Relaxed structures from a DFT study of O on C's site next to a vacancy of Si in SiC (F-43m)

They can include metastable forms and reference structures, such as a clean host or a free molecule. Learned potentials proposed many of the starting structures, and made any amorphous part.

A periodic cell (C127OSi127, net moment 2 μB), relaxed in HSE06:
255
Lattice="-8.6979 8.6979 8.6979 8.6979 -8.6979 8.6979 8.6979 8.6979 -8.6979" pbc="T T T"
C 7.608 5.444 -5.433
C 5.434 7.612 -5.435
Si 6.522 6.523 -4.351
Si 4.351 4.345 -4.345
Si 4.348 8.699 -4.349
Si 4.345 13.046 -4.343
C 3.261 3.253 -3.252
C 7.611 3.263 -3.263
C 11.959 3.271 -3.271
C 5.434 5.437 -3.259
C 9.788 5.439 -3.267
C 3.261 7.611 -3.261
C 7.619 7.611 -3.271
C 5.437 9.786 -3.262
Si 4.351 2.165 -2.166
Si 8.698 2.175 -2.177
Si 13.048 2.178 -2.178
Si 2.175 4.346 -2.172
Si 6.524 4.35 -2.177
Si 10.873 4.351 -2.177
Si 4.348 6.525 -2.175
Si 8.699 6.524 -2.177
Si 2.174 8.7 -2.174
Si 6.526 8.7 -2.178
Si 4.345 10.878 -2.174
C 3.323 14.051 -1.17
C 3.258 1.059 -1.055
C 7.608 1.087 -1.085
C 11.96 1.09 -1.09
C 1.09 3.256 -1.084
C 5.435 3.26 -1.085
C 9.785 3.263 -1.089
C 3.261 5.437 -1.087
C 7.611 5.437 -1.089
C 1.086 7.611 -1.087
C 5.439 7.612 -1.09
C 3.261 9.786 -1.087
Si 4.379 0.03 0.008
Si 8.701 0.001 -0.001
Si 13.049 0 -0.002
Si 2.177 2.177 0.003
Si 6.531 2.182 -0.002
Si 10.874 2.176 -0.001
Si 15.22 2.171 0
Si 0.002 4.346 0.001
Si 4.349 4.353 -0.001
Si 8.7 4.351 -0.001
Si 2.173 6.525 0
Si 6.524 6.526 -0.001
Si -0.001 8.7 0.001
Si 4.348 8.7 -0.002
Si 2.17 10.877 -0.003
Si 6.52 10.872 0
Si 4.318 13.057 -0.005
Si 0.01 17.365 -0.005
C 7.612 -1.086 1.089
C 16.303 -1.086 1.089
C 1.119 1.059 1.085
C 5.44 1.092 1.097
C 9.786 1.087 1.086
C 14.132 1.088 1.088
C -1.078 3.252 1.088
C 3.262 3.264 1.089
C 7.611 3.263 1.088
C 11.959 3.262 1.088
C 1.087 5.437 1.087
C 5.435 5.437 1.086
C 9.784 5.436 1.088
C -1.088 7.611 1.087
C 3.26 7.612 1.086
C 7.61 7.611 1.088
C 1.086 9.786 1.087
C 5.437 9.784 1.088
C 3.263 11.955 1.089
C 1.003 14.051 1.15
O 3.438 -0.91 1.265
Si 2.169 13.057 2.144
Si 0.009 15.216 2.144
Si 4.378 -2.167 2.205
Si 8.701 -2.175 2.175
Si 13.049 -2.176 2.175
Si 2.181 0.03 2.205
Si 6.539 0.005 2.18
Si 10.874 -0.002 2.173
Si 15.219 -0.004 2.171
Si 0.007 2.165 2.177
Si 4.354 2.191 2.18
Si 8.702 2.176 2.174
Si 13.046 2.174 2.175
Si -2.171 4.345 2.177
Si 10.872 4.349 2.177
Si 2.173 4.353 2.176
Si 6.525 4.354 2.174
Si -0.001 6.525 2.175
Si 4.346 6.526 2.173
Si 8.697 6.524 2.177
Si -2.176 8.699 2.174
Si 2.172 8.7 2.175
Si 6.522 8.698 2.175
Si -0.001 10.878 2.171
Si 4.345 10.871 2.171
Si -2.169 13.046 2.171
C 3.258 -3.229 3.233
C 1.119 -1.09 3.233
C 7.608 -3.26 3.261
C 11.96 -3.265 3.265
C 5.44 -1.078 3.267
C 9.785 -1.089 3.262
C -1.084 1.084 3.259
C 3.271 1.092 3.267
C 7.614 1.089 3.264
C 11.958 1.083 3.258
C -3.261 3.261 3.262
C 1.089 3.26 3.261
C 5.438 3.265 3.264
C 9.784 3.26 3.259
C -1.086 5.437 3.261
C 3.259 5.437 3.262
C 7.608 5.435 3.259
C -3.261 7.612 3.261
C 1.084 7.612 3.265
C 5.432 7.61 3.258
C -1.088 9.786 3.263
C 3.262 9.784 3.263
C -3.262 11.959 3.263
C 1.094 11.958 3.265
Si 8.698 -4.352 4.35
Si 4.351 -4.341 4.34
Si 0.007 0.002 4.34
Si -2.175 2.174 4.349
Si 10.872 2.171 4.346
Si 8.697 4.349 4.348
Si -2.178 6.523 4.349
Si 6.52 6.524 4.346
Si 4.349 8.698 4.349
Si -2.175 10.872 4.349
Si 2.173 10.872 4.346
Si 0.001 13.048 4.339
Si 2.176 -2.172 4.351
Si 6.531 -2.176 4.357
Si 10.874 -2.176 4.35
Si 4.353 0.005 4.365
Si 8.702 -0.001 4.351
Si 2.172 2.183 4.357
Si 6.526 2.177 4.352
Si -0.003 4.35 4.35
Si 4.348 4.354 4.351
Si 2.173 6.526 4.35
Si 10.868 6.52 4.353
Si -0.005 8.7 4.353
Si 8.697 8.695 4.355
C 7.611 -5.437 5.437
C 5.435 -3.26 5.434
C 9.785 -3.264 5.437
C 3.262 -1.086 5.438
C 7.611 -1.087 5.437
C 1.089 1.087 5.435
C 5.438 1.089 5.44
C 9.784 1.084 5.434
C -1.089 3.263 5.437
C 3.261 3.263 5.438
C 7.608 3.26 5.435
C 11.953 3.252 5.427
C -3.259 5.444 5.434
C 1.084 5.437 5.437
C 5.433 5.435 5.435
C 9.778 5.43 5.428
C -1.097 7.611 5.446
C 3.261 7.611 5.437
C 7.601 7.605 5.427
C -3.265 9.782 5.44
C 1.087 9.784 5.439
C 5.436 9.786 5.436
Si 6.524 -4.352 6.524
Si 4.349 -2.175 6.528
Si 8.7 -2.176 6.526
Si 2.173 0.001 6.528
Si 6.525 -0.001 6.528
Si -0.003 2.175 6.524
Si 4.348 2.176 6.528
Si 8.697 2.173 6.523
Si 6.522 4.349 6.523
Si -2.185 4.35 6.525
Si 2.173 4.351 6.526
Si 10.861 4.355 6.529
Si -4.38 6.518 6.533
Si -0.003 6.524 6.526
Si 4.35 6.524 6.524
Si 8.704 6.513 6.53
Si -6.529 8.667 6.534
Si -2.185 8.7 6.531
Si 2.175 8.698 6.523
Si 6.529 8.695 6.523
C 9.702 7.672 7.528
C 7.608 -7.608 7.618
C 5.435 -5.434 7.611
C 3.261 -3.262 7.611
C 7.611 -3.264 7.611
C 1.087 -1.088 7.611
C 5.435 -1.089 7.612
C -1.086 1.086 7.611
C 3.259 1.087 7.612
C 7.608 1.084 7.61
C -3.259 3.26 7.618
C 1.084 3.263 7.611
C 5.433 3.26 7.61
C 9.778 3.254 7.605
C -1.094 5.439 7.614
C 3.261 5.436 7.611
C 7.602 5.43 7.605
C -3.291 7.608 7.643
C 1.087 7.61 7.611
C 5.436 7.61 7.611
Si 4.349 -4.349 8.7
Si 2.173 -2.175 8.7
Si 6.524 -2.176 8.7
Si -0.001 0 8.7
Si 4.346 -0.002 8.701
Si 2.173 2.176 8.7
Si 6.52 2.171 8.698
Si 4.35 4.349 8.699
Si -0.003 4.351 8.699
Si 8.703 4.355 8.687
Si -2.173 6.526 8.701
Si 2.176 6.523 8.698
Si 6.527 6.52 8.695
C 5.439 -3.265 9.786
C 3.26 -1.089 9.786
C 1.084 1.09 9.786
C 5.432 1.083 9.785
C -1.097 3.271 9.786
C 3.261 3.262 9.785
C 7.6 3.252 9.779
C 1.087 5.436 9.785
C 5.436 5.436 9.785
C -3.291 5.469 9.782
C 3.262 7.609 9.784
Si 4.348 -2.176 10.875
Si 2.172 0 10.875
Si -0.005 2.178 10.875
Si 4.349 2.174 10.872
Si 2.175 4.349 10.873
Si -2.185 4.357 10.875
C 3.261 -3.262 11.96
C 1.086 -1.087 11.96
C -1.088 1.089 11.96
C 3.262 1.088 11.959
C -3.265 3.266 11.957
C 1.087 3.264 11.959
Si 4.345 -0.004 13.046
Si -2.175 2.174 13.047
Si 2.173 2.172 13.047
C 3.263 -1.086 14.13
C 1.094 1.09 14.132
Si 0.001 2.165 15.223

A periodic cell (C127OSi127, charge -1, net moment 1 μB), relaxed in HSE06:
255
Lattice="-8.6979 8.6979 8.6979 8.6979 -8.6979 8.6979 8.6979 8.6979 -8.6979" pbc="T T T"
Si 6.539 8.683 -6.538
C 7.606 5.445 -5.428
C 5.439 7.611 -5.438
Si 6.527 6.517 -4.356
Si 4.353 8.696 -4.354
Si 6.526 10.868 -4.353
Si 4.352 4.345 -4.347
Si 4.345 13.045 -4.346
C 3.262 3.257 -3.257
C 7.61 3.26 -3.26
C 11.959 3.267 -3.267
C 5.433 5.438 -3.258
C 9.787 5.437 -3.266
C 7.62 7.61 -3.271
C 5.438 9.784 -3.264
Si 13.05 2.177 -2.178
Si 2.174 4.345 -2.174
Si 6.523 4.349 -2.178
Si 10.872 4.35 -2.179
Si 4.348 6.524 -2.176
Si 8.7 6.522 -2.18
Si 2.175 8.7 -2.176
Si 6.528 8.697 -2.181
Si 4.345 10.875 -2.176
C 3.361 14.019 -1.203
C 3.256 1.067 -1.063
C 7.606 1.085 -1.084
C 11.961 1.087 -1.088
C 1.089 3.257 -1.086
C 5.434 3.261 -1.086
C 9.785 3.261 -1.089
C 3.259 5.437 -1.087
C 7.611 5.436 -1.09
C 11.957 5.436 -1.087
C 5.439 7.611 -1.09
C 3.261 9.784 -1.088
C 5.44 11.953 -1.081
Si 4.363 0.03 0.002
Si 2.176 2.173 0
Si 6.527 2.181 -0.002
Si 10.875 2.174 -0.002
Si 15.225 2.168 -0.006
Si 0.002 4.344 -0.001
Si 4.348 4.352 -0.001
Si 8.699 4.35 -0.002
Si 2.173 6.525 -0.001
Si 6.525 6.525 -0.002
Si 10.871 6.522 0.002
Si 0 8.702 0.001
Si 4.348 8.7 -0.002
Si 2.17 10.88 -0.002
Si 6.52 10.869 0
Si 4.319 13.042 0.007
Si 0.038 13.08 0.028
Si 0.042 17.339 -0.043
C 7.608 -1.087 1.087
C 1.12 1.06 1.079
C 5.436 1.09 1.094
C 9.784 1.086 1.085
C 14.137 1.085 1.088
C -1.078 3.253 1.087
C 3.262 3.265 1.088
C 7.61 3.262 1.087
C 11.96 3.26 1.087
C 1.087 5.436 1.087
C 5.435 5.437 1.085
C 9.784 5.435 1.087
C -1.087 7.611 1.087
C 3.259 7.611 1.085
C 7.611 7.61 1.087
C 1.086 9.785 1.088
C 5.436 9.783 1.089
C 3.259 11.95 1.096
C 1.049 14.059 1.145
C -1.075 16.304 1.083
O 3.444 -0.911 1.264
Si 2.136 13.065 2.139
Si 0.042 15.178 2.118
Si 4.363 -2.173 2.205
Si 2.173 0.021 2.195
Si 6.533 0.004 2.178
Si 10.876 -0.004 2.171
Si 0.011 2.158 2.169
Si 4.351 2.189 2.179
Si 8.701 2.176 2.174
Si 13.05 2.169 2.172
Si -2.17 4.342 2.174
Si 10.873 4.348 2.176
Si 2.174 4.352 2.175
Si 6.525 4.354 2.175
Si 0 6.525 2.174
Si 4.346 6.526 2.173
Si 8.698 6.524 2.178
Si -2.176 8.7 2.174
Si 2.171 8.701 2.175
Si 6.522 8.698 2.176
Si 0 10.884 2.175
Si 4.34 10.871 2.173
Si -2.16 13.047 2.171
C 3.256 -3.237 3.241
C 1.12 -1.095 3.234
C 7.606 -3.259 3.259
C 11.961 -3.263 3.262
C 5.436 -1.081 3.265
C 9.784 -1.089 3.26
C -1.08 1.082 3.256
C 3.268 1.088 3.263
C 7.611 1.088 3.263
C 11.959 1.082 3.256
C -3.26 3.259 3.261
C 1.088 3.259 3.26
C 5.438 3.264 3.264
C 9.783 3.26 3.259
C -1.085 5.436 3.259
C 3.26 5.437 3.263
C 7.608 5.435 3.258
C 11.959 5.435 3.26
C 1.083 7.61 3.266
C 5.431 7.608 3.256
C -1.089 9.783 3.265
C 3.262 9.78 3.266
C 1.099 11.94 3.282
C -3.262 11.959 3.263
C 5.431 11.963 3.259
Si 2.176 -2.175 4.347
Si 10.875 -2.176 4.348
Si 0.011 -0.006 4.332
Si 10.872 2.17 4.344
Si -0.002 4.348 4.348
Si -2.178 6.523 4.345
Si 6.524 6.528 4.35
Si 4.351 8.697 4.35
Si -2.176 10.872 4.349
Si 0.001 13.044 4.334
Si 6.527 -2.177 4.356
Si 4.351 0.004 4.363
Si 8.701 0 4.351
Si 2.172 2.18 4.354
Si 6.527 2.18 4.354
Si 4.352 4.354 4.354
Si 8.699 4.355 4.353
Si 2.174 6.525 4.351
Si 10.868 6.522 4.356
Si -0.006 8.7 4.354
Si 2.17 10.866 4.352
C 7.61 -5.435 5.435
C 5.434 -3.261 5.435
C 9.785 -3.263 5.435
C 3.262 -1.086 5.44
C 7.61 -1.088 5.436
C 11.96 -1.087 5.434
C 1.088 1.085 5.433
C 5.438 1.089 5.439
C 9.783 1.085 5.434
C 11.954 3.25 5.424
C -1.089 3.261 5.436
C 3.262 3.262 5.436
C 7.611 3.261 5.436
C -3.258 5.443 5.43
C 1.084 5.436 5.437
C 5.437 5.434 5.436
C 9.779 5.435 5.429
C -1.099 7.61 5.446
C 3.263 7.608 5.438
C 7.6 7.603 5.422
C -3.267 9.783 5.439
C 1.087 9.776 5.446
C 5.436 9.786 5.436
Si 6.523 -4.353 6.523
Si 4.348 -2.176 6.527
Si 8.699 -2.176 6.524
Si 2.174 0.001 6.526
Si 6.525 0.001 6.528
Si -0.002 2.173 6.522
Si 4.352 2.179 6.529
Si 8.699 2.179 6.529
Si -2.186 4.349 6.523
Si 10.849 4.349 6.523
Si 2.174 4.351 6.525
Si 6.538 4.359 6.533
Si -4.379 6.531 6.519
Si -0.005 6.523 6.526
Si 4.357 6.524 6.525
Si -2.189 8.701 6.531
Si 2.176 8.694 6.526
Si 6.538 8.695 6.523
Si -4.353 10.863 6.53
Si -0.001 10.871 6.521
Si 8.735 6.551 6.557
C 7.606 -7.602 7.619
C 5.433 -5.432 7.612
C 7.611 -3.264 7.611
C 1.087 -1.088 7.611
C 5.435 -1.089 7.611
C 9.784 -1.087 7.609
C -1.085 1.085 7.61
C 3.26 1.088 7.611
C 7.608 1.084 7.61
C 1.084 3.263 7.61
C 5.437 3.262 7.609
C 9.779 3.254 7.609
C -1.097 5.439 7.613
C 3.263 5.435 7.61
C 7.619 5.435 7.61
C -3.296 7.608 7.642
C 1.086 7.607 7.613
C 5.44 7.609 7.61
Si 4.348 -4.35 8.698
Si 6.525 -2.176 8.699
Si 0 0 8.699
Si 4.346 -0.002 8.701
Si 2.174 2.177 8.7
Si 6.524 2.176 8.703
Si -0.005 4.351 8.698
Si 4.357 4.351 8.698
Si -2.18 6.525 8.7
Si 2.178 6.522 8.697
Si 6.545 6.52 8.695
Si 0.001 8.697 8.697
Si 4.357 8.695 8.695
C 5.439 -3.265 9.785
C 3.259 -1.089 9.785
C 1.083 1.091 9.785
C 5.431 1.082 9.783
C 7.6 3.248 9.778
C -1.099 3.272 9.784
C 3.263 3.264 9.783
C 1.086 5.438 9.782
C 5.44 5.436 9.784
C -3.296 5.467 9.783
C 3.264 7.608 9.783
Si 4.348 -2.177 10.874
Si 2.171 0.001 10.876
Si -0.006 2.18 10.874
Si 4.351 2.175 10.871
Si -2.189 4.356 10.876
Si 2.176 4.352 10.869
Si 0.001 6.522 10.872
Si 4.357 6.52 10.87
C 1.086 -1.086 11.959
C 5.436 -1.086 11.957
C -1.089 1.09 11.957
C 3.262 1.092 11.954
C 1.087 3.272 11.95
Si 4.34 -0.002 13.045
Si -2.176 2.174 13.047
Si 2.17 2.178 13.041
Si -0.001 4.346 13.045
Si -4.353 4.356 13.038
Si 0 0.001 13.058
C 3.259 -1.079 14.124
C 1.099 1.108 14.114
Si 2.136 -0.036 15.24
Si 0.001 2.16 15.219
C 1.049 -1.03 16.234

A periodic cell (C127OSi127, charge +1, net moment 1 μB), relaxed in DD-r2SCAN (15.3% exact exchange):
255
Lattice="-8.6886 8.6886 8.6886 8.6886 -8.6886 8.6886 8.6886 8.6886 -8.6886" pbc="T T T"
Si 8.682 8.682 -8.68
C 7.601 7.603 -7.601
Si 8.682 6.524 -6.523
C 7.6 5.433 -5.425
C 5.429 7.603 -5.429
Si 4.345 4.342 -4.341
Si 8.689 4.343 -4.345
Si 6.513 6.518 -4.343
Si 4.342 8.689 -4.344
C 7.602 3.258 -3.257
C 11.946 3.267 -3.266
C 5.429 5.43 -3.256
C 9.777 5.433 -3.262
C 3.257 7.602 -3.258
C 7.611 7.603 -3.267
C 5.431 9.775 -3.258
C 3.257 3.25 -3.249
Si 4.349 2.169 -2.166
Si 8.689 2.172 -2.172
Si 13.034 2.175 -2.174
Si 2.172 4.344 -2.17
Si 6.516 4.346 -2.173
Si 10.861 4.346 -2.172
Si 4.343 6.518 -2.172
Si 8.69 6.518 -2.172
Si 2.171 8.687 -2.173
Si 6.518 8.69 -2.175
Si 4.34 10.861 -2.172
C 3.344 14.007 -1.198
C 3.255 1.059 -1.054
C 7.599 1.085 -1.082
C 11.947 1.088 -1.088
C 1.088 3.254 -1.083
C 5.429 3.257 -1.083
C 9.774 3.259 -1.087
C 3.257 5.431 -1.086
C 7.602 5.431 -1.088
C 1.084 7.602 -1.086
C 5.432 7.603 -1.089
C 3.257 9.774 -1.086
Si 4.376 0.035 0.007
Si 8.692 0 0
Si 13.033 0 -0.001
Si 2.174 2.18 0.003
Si 6.523 2.181 -0.001
Si 10.862 2.173 -0.001
Si 15.201 2.173 0.002
Si 0.001 4.344 0.002
Si 4.344 4.35 0
Si 8.689 4.346 -0.001
Si 2.17 6.518 0
Si 6.516 6.518 -0.001
Si 10.859 6.516 0.002
Si -0.002 8.687 0.001
Si 4.343 8.688 -0.001
Si 2.168 10.857 -0.002
Si 6.515 10.858 0.002
Si 4.332 13.025 0.014
C 7.602 -1.085 1.088
C 1.119 1.058 1.085
C 5.431 1.09 1.096
C 9.774 1.085 1.085
C 14.118 1.086 1.087
C -1.077 3.249 1.087
C 3.258 3.26 1.088
C 7.602 3.259 1.087
C 11.946 3.258 1.086
C 1.085 5.431 1.087
C 5.429 5.432 1.085
C 9.773 5.43 1.087
C -1.087 7.602 1.087
C 3.255 7.603 1.085
C 7.602 7.603 1.086
C 1.084 9.774 1.087
C 5.43 9.773 1.087
C 3.258 11.939 1.09
C 0.97 13.99 1.191
O 3.42 -0.921 1.252
Si 4.376 -2.165 2.208
Si 8.692 -2.173 2.173
Si 13.033 -2.174 2.173
Si 2.178 0.035 2.208
Si 6.531 0.005 2.177
Si 10.861 -0.002 2.17
Si 15.2 0 2.173
Si 0.005 2.168 2.179
Si 4.348 2.19 2.178
Si 8.691 2.172 2.17
Si 13.031 2.172 2.173
Si -2.17 4.341 2.174
Si 2.17 4.35 2.174
Si 6.516 4.348 2.17
Si 10.859 4.343 2.172
Si -0.002 6.518 2.173
Si 4.341 6.518 2.171
Si 8.687 6.516 2.172
Si 2.169 8.688 2.174
Si 6.515 8.687 2.172
Si -0.002 10.859 2.172
Si 4.344 10.853 2.174
Si -2.173 13.031 2.171
Si 2.18 13.017 2.171
C 3.255 -3.227 3.232
C 1.119 -1.088 3.231
C 7.599 -3.255 3.258
C 11.947 -3.261 3.261
C 5.432 -1.076 3.262
C 9.774 -1.088 3.258
C -1.083 1.084 3.256
C 3.267 1.09 3.263
C 7.604 1.087 3.26
C 11.946 1.083 3.255
C -3.258 3.258 3.259
C 1.087 3.257 3.259
C 5.431 3.262 3.26
C 9.772 3.255 3.255
C -1.086 5.43 3.259
C 3.256 5.432 3.259
C 7.599 5.429 3.255
C 11.945 5.43 3.258
C -3.259 7.603 3.257
C 1.082 7.603 3.262
C 5.426 7.602 3.255
C -1.088 9.774 3.261
C 3.258 9.772 3.261
C -3.259 11.946 3.26
C 1.088 11.938 3.268
Si 4.35 -4.339 4.341
Si 8.689 -4.345 4.345
Si 10.862 -2.173 4.345
Si 0.005 0.007 4.34
Si 8.691 -0.003 4.345
Si -2.174 2.173 4.346
Si 6.516 2.173 4.345
Si 10.857 2.165 4.338
Si -0.003 4.346 4.347
Si 4.341 4.348 4.346
Si 8.682 4.339 4.336
Si 13.029 4.344 4.345
Si -2.174 6.518 4.342
Si 2.17 6.518 4.347
Si 6.509 6.515 4.337
Si 10.856 6.514 4.341
Si -0.005 8.689 4.349
Si 4.344 8.687 4.345
Si 8.687 8.688 4.343
Si -2.172 10.862 4.344
Si 2.172 10.854 4.349
Si 2.174 -2.17 4.352
Si 6.523 -2.174 4.353
Si 4.348 0.005 4.362
Si 2.169 2.182 4.354
C 7.602 -5.43 5.431
C 5.429 -3.256 5.43
C 9.774 -3.26 5.431
C 3.258 -1.085 5.433
C 7.602 -1.086 5.431
C 1.087 1.086 5.43
C 5.431 1.088 5.434
C 9.772 1.082 5.428
C 11.943 3.249 5.421
C -1.089 3.26 5.432
C 3.258 3.26 5.432
C 7.599 3.255 5.428
C -3.258 5.434 5.43
C 1.083 5.431 5.433
C 5.427 5.43 5.429
C 9.766 5.423 5.419
C -1.097 7.602 5.441
C 3.257 7.602 5.432
C 7.591 7.602 5.419
C -3.262 9.772 5.435
C 1.085 9.772 5.435
C 5.43 9.776 5.43
Si 8.689 -6.518 6.516
Si 6.517 -4.345 6.519
Si 4.344 -2.173 6.523
Si 8.689 -2.174 6.519
Si 2.17 0.001 6.522
Si 6.516 -0.002 6.521
Si -0.003 2.174 6.519
Si 4.341 2.173 6.521
Si 8.682 2.163 6.511
Si -2.178 4.346 6.518
Si 2.17 4.347 6.519
Si 6.509 4.34 6.512
Si 10.83 4.329 6.501
Si -4.357 6.53 6.509
Si -0.002 6.517 6.52
Si 4.344 6.516 6.517
Si 8.674 6.493 6.499
Si -2.179 8.695 6.523
Si 2.173 8.687 6.518
Si 6.516 8.687 6.516
C 9.659 7.707 7.474
C 7.6 -7.597 7.605
C 5.429 -5.428 7.603
C 3.257 -3.258 7.604
C 7.603 -3.26 7.604
C 1.085 -1.086 7.603
C 5.429 -1.088 7.604
C -1.086 1.087 7.603
C 3.256 1.086 7.604
C 7.599 1.082 7.602
C 9.766 3.246 7.595
C -3.258 3.257 7.607
C 1.083 3.26 7.604
C 5.427 3.256 7.602
C -1.094 5.434 7.607
C 3.258 5.43 7.603
C 7.596 5.424 7.596
C -3.29 7.601 7.637
C 1.085 7.602 7.604
C 5.431 7.602 7.603
Si 4.343 -4.344 8.691
Si 6.516 -2.174 8.691
Si -0.002 0.001 8.69
Si 4.341 -0.002 8.691
Si 2.17 2.174 8.691
Si 6.509 2.165 8.687
Si -0.002 4.347 8.69
Si 4.344 4.344 8.689
Si 8.674 4.326 8.666
Si -2.168 6.52 8.692
Si 2.173 6.516 8.689
Si 6.515 6.513 8.686
C 5.432 -3.261 9.776
C 3.256 -1.087 9.776
C 1.082 1.09 9.775
C 5.426 1.082 9.775
C 7.591 3.246 9.774
C -1.097 3.269 9.775
C 3.257 3.259 9.775
C 1.085 5.431 9.774
C 5.431 5.43 9.775
C -3.29 5.464 9.774
C 3.258 7.601 9.774
Si 4.343 -2.174 10.861
Si 2.169 0.001 10.861
Si 6.515 0 10.86
Si -0.005 2.177 10.862
Si 4.344 2.173 10.859
Si 2.173 4.346 10.86
Si -2.179 4.35 10.868
C 1.084 -1.086 11.947
C -1.088 1.089 11.946
C 3.258 1.088 11.945
C -3.262 3.262 11.945
C 1.085 3.262 11.945
Si 4.344 0.002 13.025
Si -2.172 2.172 13.034
Si 2.172 2.176 13.027
C 3.258 -1.082 14.112
C 1.088 1.096 14.111
Si 2.18 -0.001 15.19
